{"formula": "gaseous Fe(iPr-amd)", "case": "name: (N,N'-diisopropylacetamidinato)iron", "xc": "ωB97M-V//ωB97X-D3(BJ)", "remark": "a ground state's spin is unsure", "cation relaxation energy (E_relaxed − E_neutral geometry) [eV]": -0.32, "energy change of the anion on relaxation from the neutral geometry [eV]": -0.10}